1. Cd₃In₂GeO₈ (Cm): LDA formation enthalpy -1.6 eV/atom
2. Li₂GaPTe (P4/mmm): r²SCAN (remark: doubtful: it includes the strain energy of another functional's geometry) formation enthalpy -0.5 eV/atom
3. Cs₃TlSn₂Cl₁₂ (P4̄m2): GGA-PBEsol formation enthalpy -1.5 eV/atom
4. Sn₃Si₂GeO₁₂ (P2): GGA-PBE formation enthalpy -1.8 eV/atom
5. ordered YIn₀.₅Ga₄.₅N₆ (P1): GGA-PBE formation enthalpy -0.5 eV/atom
6. ordered InSe₀.₇₅S₀.₂₅ (Pm): r²SCAN+D3(BJ) formation enthalpy -0.7 eV/atom
7. TlGa₃Ge₄Te₄ (Cm), ultrathin sheet, 1 layer thick: PET-OMat-S+D3(BJ) (machine-learned potential) formation enthalpy -0.1 eV/atom
8. ordered Na₀.₅Li₀.₅Ta₀.₅Nb₀.₅O₃ (R3): GGA-PBEsol formation enthalpy -2.7 eV/atom
9. ordered Ba₀.₅Ca₀.₅Al₂Ga₂ (Cmmm): rSCAN (remark: doubtful: it includes the strain energy of another functional's geometry) formation enthalpy -0.4 eV/atom
10. Ga₄Al₂SbAs₅ (Cm): optB88-vdW (remark: doubtful: it includes the strain energy of another functional's geometry) formation enthalpy -0.4 eV/atom
11. ordered In₀.₆Ga₀.₄P₀.₄As₀.₆ (R3m): r²SCAN formation enthalpy -0.4 eV/atom
12. ordered Sn₀.₅Ge₀.₅Se₂ (I4̄): PBE+D3(BJ) (remark: doubtful: it includes the strain energy of another functional's geometry) formation enthalpy -0.3 eV/atom